DFT results

Compound & Symmetry & System & Theory & Remark & Result \\
\hline
borophosphosilicate glass with three B and two P to 14 Si (modelled as Si28B6P4O75) & - & reaction Si-O + HCl → Si-Cl + H-O of one molecule with one Si-O bond, at one 1.61 Å bond picked as typical, with the attacked Si bonded to 4 O, and the leaving O to 2 Si at an angle of 150° to the bond & rev-vdW-DF2 on r2SCAN+rVV10 geometries & not checked against measurements; the glass is a bond-switching model & E(pre-reaction complex) − E(empty glass) − E(free molecule) -0.33 eV \\
2H-molybdenum disulphide & P63/mmc & vacant sulfur site, net spin 0 μB at charge 0 and 1 μB at charge -1 & r2SCAN & may be a broken-symmetry spin state; such values missed their lab check & PL band width W(0 K) for electron capture by the 0 state 0.10 eV; emission FWHM at 0 K for hole capture in charge state -1 0.09 eV \\
tungsten & Pm-3n & Rh_{i} diffusion & PBEsol on r2SCAN geometries & the same calculation in r2SCAN missed its lab check & highest saddle-point energy relative to the substitutional solute 7.17 eV \\
ordered AlSb0.75As0.25 & P-43m & interstitial chromium atom, an ordered alloy & DD-RSH-CAM & a lower state may be missing; a charge may not be stable; this method missed its lab check on levels & PL band width W(300 K) for electron capture by the +2 state 0.19 eV \\